* Si(100)-(2×1), with one OH and one H on each dimer, and every OH on the same side of the row, surface O atom (bonded to H and Si, and to Ta of the adsorbate; donating an H bond to O; 0.1 Å below the adsorbate-free surface's top heavy atom) beside intact adsorbed TaCl5, coverage 0.85 per nm²: r2SCAN+rVV10 interatomic distance between bonded O and H atoms 1.00 Å, interatomic distance between bonded O and Si atoms 1.74 Å, O–Ta bond length to the adsorbate 2.16 Å, H···O distance of the donated hydrogen bond 1.73 Å
* a-InGaZnO4 (low density, 5.53 g/cc), Ga atom (neighbours O at 1.83, 1.85 and 1.87 Å; H at 1.63 Å; nearest metal Ga at 3.10 Å; 1.63 Å from the defect) at an O vacancy holding one H (charge +1; as H on metal; the missing O was bonded to 1 Ga and 2 Zn; nearest metals Ga at 1.7 Å, Zn at 1.8 Å, Zn at 2.4 Å, Zn at 3.3 Å and Zn at 3.4 Å): HSE06 on r2SCAN geometries (remark: such values missed their lab check; a learned potential made the glass) quadrupole interaction constant C_Q of the ⁷¹Ga nucleus -10.5 MHz, EFG tensor asymmetry 0.65
* S substituting for Al at the Σ3 (112)[1-10] symmetric tilt grain boundary in CsCl-type RuAl, 1.15 solute atoms/nm²: r2SCAN minimum S-Ru internuclear distance 2.32 Å, minimum S-Al internuclear distance 2.84 Å, Bader charge on the sulfur solute -0.65 e, solute-induced expansion normal to the boundary (relative to the clean boundary) 0.00 Å
* Al at the Σ3 (111)[1-10] symmetric tilt grain boundary in fcc Rh, one solute atom per 0.75 nm²: r2SCAN (remark: this method missed its lab check) energy change on moving the solute from a substitutional site in bulk Rh to the most stable segregation site -0.09 eV
* one Nb atom on free-standing pristine monolayer 1H-WSe2: rev-vdW-DF2 on r2SCAN+rVV10 geometries (remark: the same calculation in r2SCAN+rVV10 missed its lab check; a lower state that displaces an atom of the sheet isn't counted) binding strength at the deepest site, measured from the isolated atom (positive if bound) 2.53 eV
* lone Ru adatom on a suspended h-BN sheet, one layer thick, with a tetravacancy of one N and its three neighbours, its 6 edge atoms replaced by O, at the saddle point for penetration through the sheet: r2SCAN+rVV10 (remark: the top is a crossing of two electronic states) energy penalty for distorting the sheet 0.04 eV
* tantalum nitride [P-6m2], freestanding NW (wire axis ∥ [2-1-10], D = 0.75 nm), Ta6N6 per period, 12 atoms in total: r2SCAN (remark: magnetic here, unlike the bulk, perhaps spuriously; functionals differ widely on its moments) maximum magnetic moment per atomic site 0.79 Bohr magnetons, lowest signed atom-resolved magnetic moment (positive along the largest moment) -0.08 Bohr magnetons, Σμ_i over all atoms in the 12-atom cell 1.00 Bohr magnetons
* HfO2 in the orthorhombic Pbcn structure with 3.12% Ni on the cation sublattice and 1.56% charge-compensating vacancies on the O sublattice, cell and ions relaxed to zero stress, single Hf31NiO63 SQS cell: HSE06 on r2SCAN+rVV10 geometries (remark: not checked against measurements) calculated band gap E_g (counting any defect levels) 4.5 eV
* H-terminated Si0.5Ge0.5(100)-(2×1) (one H per dimer atom), reaction Ge-H* + SiH4 → Ge-SiH3* + H2, 1.22 nm² slab cell, gas phase at 10 Pa: transition-state theory on r2SCAN+rVV10 (remark: this method missed its lab check on sticking probabilities; one random arrangement of the alloy) activation energy for reaction out of the adsorbed state from the Arrhenius equation at 250 °C 2.03 eV, log10 A (s⁻¹), reaction from the adsorbed state, 250 °C 11.9, base-10 logarithm of the unimolecular rate constant from the adsorbed state in s⁻¹ at 250 °C -7.6, log10 of the backward rate constant (s⁻¹) at 250 °C -11.2, base-10 logarithm of the reactive sticking coefficient, 250 °C -20.5
* polar orthorhombic (Pca21) ZrO2 with Sc on 6.25% of the cation sites and compensating vacancies on 1.56% of the O sites, (111)-oriented film at +1% epitaxial strain, biaxial, one Zr30Sc2O63 special quasirandom structure, uniform switching through the Pbcm phase, oxygen ions passing through the cation planes: r2SCAN+rVV10 volume per cation site (TS) 33.76 Å3, calculated band gap E_g (at the transition state) 3.7 eV
* ruthenium, substitutional In: RPBE (remark: the same calculation in PBEsol missed its lab check) relaxation volume 6.4 Å3, slope of the defect formation energy versus biaxial strain in the (001) plane (tensile positive) -125 meV/%, formation energy change per unit tensile strain under [100] uniaxial stress -47 meV/%
* amorphous ZrO2, one Ar atom: r2SCAN+rVV10 (remark: not checked against measurements; a learned potential made the glass) E_sol (most stable site, vs. free gas, < 0 if bound, median of 5 cells) 1.25 eV, solution energy E_sol including ZPE at the lowest-energy site (vs. the free gas, negative = bound, median of 5 cells) 1.28 eV
* tetragonal (P42/nmc) ZrO2 with Sc on 6.25% of the cation sites and Ta on 6.25% of the cation sites, stress-free, one quasi-random Zr28Sc2Ta2O64 cell: r2SCAN+rVV10 average QTAIM atomic charge of Sc 2.14 e, average QTAIM atomic charge of Zr 2.70 e, average QTAIM atomic charge of Ta 3.02 e, average QTAIM atomic charge of O -1.34 e
* the gas-phase dissociation NtBu → (CH3)2CN + CH3, parent molecule: tert-butylnitrene: CCSD(T)//ωB97X-D3(BJ) (remark: not checked against measurements) ΔE_diss(0 K) 0.76 eV
* loss of Cl⁻ from ZrCl4(OH2) on gas-phase electron attachment to leave neutral ZrCl3(OH2): r2SCAN-D4//ωB97X-D3(BJ) (remark: not checked against measurements) thermochemical onset at 0 K 1.24 eV
* bare Cu(111) surface, (cyclopentadienyl)tris(dimethylamido)hafnium adsorbed on a full inhibitor layer of trichloro(propyl)silane (bound by Si(nPr)Cl3 → SiC3H7Cl2* + Cl*; 2.0 per nm²), cell footprint 1.48 nm²: transition-state theory on optB88-vdW//r2SCAN+rVV10 (remark: not checked against measurements; with estimated vibrations) Arrhenius activation energy of molecular desorption at 250 °C 0.95 eV, log10 of the first-order rate constant for molecular desorption in s⁻¹ at 150 °C 7.8, log10 of the first-order rate constant for molecular desorption in s⁻¹ at 250 °C 10.0, log10 of the first-order rate constant for molecular desorption in s⁻¹ at 350 °C 11.4
* PF adsorbed on Ni-terminated δ-Ni2Si(100) (axes b < a < c): optB88-vdW//rev-vdW-DF2 (remark: the same calculation in rev-vdW-DF2 missed its lab check) formation energy taking HF(g), PH3(g) and H2(g) as reference states -1.58 eV
* CuAu-I ordered InGaAs2 [P-4m2], pair made of H in an interstitial position and an As vacancy defect, In and Ga in alternate (001) planes (the real alloy is mostly random), charge 0, atom: Ga with 1 H at 1.57 Å and 3 As at 2.46 Å, 1.6 Å from the defect: PBEsol ΔSCF on r2SCAN geometries (remark: such values missed their lab check, which had only other elements; one k-point can split like atoms by about 0.3 eV) Ga 2p core-level shift (CLS) referenced to the ideal bulk crystal -0.37 eV
* tungsten carbide [P-6m2], diffusion of interstitial Si: RPBE on r2SCAN geometries (remark: not checked against measurements) migration energy in the (001) plane 2.51 eV, upper limit on the migration energy for diffusion in all three dimensions 5.56 eV, solution energy at the highest saddle point, relative to bulk Si 8.08 eV
* Al3Sc [Pm-3m], Ir on Sc's site: PBEsol on r2SCAN geometries (remark: not checked against measurements) solution energy of Ir relative to bulk Ir and bulk Sc 1.49 eV
* gaseous GeHF3, name: trifluorogermane: binary-encounter-Bethe (BEB) theory on Hartree-Fock orbitals with an ωB97M-V threshold (remark: not checked against measurements) ionization rate constant K_iz for Maxwellian electrons at T_e = 2 eV 9.9e-18 m³/s, ionization rate constant K_iz for Maxwellian electrons at T_e = 3 eV 1.8e-16 m³/s, ionization rate constant K_iz for Maxwellian electrons at T_e = 5 eV 2.4e-15 m³/s, ionization rate constant K_iz for Maxwellian electrons at T_e = 10 eV 2.1e-14 m³/s
* gold interstitial in amorphous TiSi, initial guess: largest voids, structure relaxed, mean across sites: r2SCAN (remark: a learned potential made the glass) QTAIM charge of Au at the saddle point of the hop with the smallest migration barrier -1.51 e, volume of the Bader basin of Au at the easiest hop's saddle 22.3 Å3, local moment on the Au atom at the top of the lowest migration barrier 0.0 Bohr magnetons, nearest-neighbor distance of Au at the saddle point of the lowest-barrier hop 2.40 Å
* SiOCH, modeled as methylated amorphous SiO2 with 2.8 Si-CH3 and 1.4 OH per nm², inhibitor layer of (dimethylamino)dimethyl(3,3,3-trifluoropropyl)silane (bound by SiMe2(C2H4CF3)(NMe2) + H* → SiC5H10F3* + C2H7N), cell footprint 1.45 nm²: r2SCAN+rVV10 (remark: this method missed its lab check on layers' densities and losses; another form might fill its gaps; one patch of a glass that a learned potential made; the slab may have a lower form) saturation coverage θ_sat (filled until no sites remain or further molecules gain over 0.5 eV less than the first) 0.7 molecules per nm²
* gaseous V(O)Me, name: methyloxovanadium: CCSD(T)//ωB97X-D3(BJ) (remark: not checked against measurements; spin-contaminated) VIE 7.96 eV
* 180° domain wall on the (010) plane of Pca2_1 Hf0.5Zr0.5O2, with the tetragonal pattern reversed and the polar layers in register, which is locally Pbca, cations ordered in planes that alternate along a: r2SCAN+rVV10 (remark: not checked against measurements) γ_DW -30.5 mJ/m², barrier to translate the whole wall by one step with each O remaining in its original cation tetrahedron 562.1 mJ/m², critical field for rigid domain-wall motion at 0 K with oxygen remaining in its cation tetrahedron 37 MV/cm, polarisation change across the wall, with oxygen remaining in its cation tetrahedron 108.0 μC/cm2, excess thickness due to the domain wall -3 pm
* the gas-phase dissociative ionization e⁻ + SiMeBr3 → SiMeBr2 + Br⁺ + 2 e⁻: r2SCAN-D4//ωB97X-D3(BJ) (remark: not checked against measurements) thermochemical onset at 0 K 15.67 eV
* 8-formula-unit SrTiO3 perovskite supercell with 4 Zr substituted for Ti, Cc (No. 9), one stress-free SQS cell, pseudocubic setting with a ≤ b ≤ c: PBEsol on r2SCAN+rVV10 geometries (remark: this method missed its lab check) electronic contribution to the permittivity along a 5.23, high-frequency relative permittivity ε_∞ in the b direction 5.19, high-frequency dielectric constant along c 5.19
* polar orthorhombic (Pca21) ZrO2 with Gd on 6.25% of the cation sites and compensating vacancies on 1.56% of the O sites, (111) film at +2% biaxial strain, one quasi-random Zr30Gd2O63 cell, single domain, axis 1 the long one and 3 along the polarization as counted from fluorite: LDA (remark: not checked against measurements) elastic modulus C44 63 GPa, elastic modulus C55 53 GPa, elastic modulus C66 89 GPa
* hydroxylated wurtzite ZnO(0001) (5.6 bridging OH/nm²), surface O atom (bonded to 2 Zn, and to Ga of the adsorbate; 0.2 Å above the adsorbate-free surface's top heavy atom) beside the adsorbed product of the step O-GaEt2* + H2O → O-GaEt(OH)* + C2H6 (earlier: GaEt3 binds at O-H and loses Et as C2H6), surface concentration Γ = 0.92 nm⁻²: HSE06 ΔSCF on r2SCAN+rVV10 geometries (remark: its lab check passed, but had no case like this; the slab has an unscreened polarization field; the slab's own field lowers the top's lines by roughly 0.2 eV against the substrate's; the product may have lower forms) O 1s XPS binding energy referred to the vacuum level of the surface before adsorption and calibrated to a single measured peak 532.45 eV, XPS chemical shift of O 1s from the substrate component -0.66 eV
* an extra Ru atom in amorphous Ta39Al14N47, relaxed from the largest voids, mean over sites: r2SCAN (remark: a learned potential made the glass) QTAIM charge of Ru at the saddle point of the hop with the smallest migration barrier -0.17 e, volume of the Bader basin of Ru at the easiest hop's saddle 17.8 Å3, local moment on the Ru atom at the top of the lowest migration barrier 0.0 Bohr magnetons, nearest-neighbor distance of Ru at the saddle point of the lowest-barrier hop 2.15 Å
* a free-standing (111) film of 5 cation layers cut from polar orthorhombic (Pca21) Hf0.5Zr0.5O2, polar axis c, Hf and Zr in alternate planes, with 1 × (OH⁻ added on the positive face and H⁺ added on the negative face) per 45 Å² cell: r2SCAN+rVV10 (remark: not checked against measurements; sensitive to the arrangement of H; the k-mesh can miss a band edge) ionisation energy of the positively polarised face 6.57 eV, ionization energy (IE) at the face with negative polarization charge 6.02 eV, χ (P⁺ surface) 2.43 eV, electron affinity (EA) on the face with negative polarisation charge 1.88 eV, calculated band gap E_g (counting any surface states) 4.1 eV
* gaseous Co2(CO)8, name: dicobalt octacarbonyl: B2GP-PLYP-D3(BJ)//ωB97X-D3(BJ) (remark: not checked against measurements; the double hybrid and the other functionals disagree; spin-contaminated) electron affinity (vertical) -0.60 eV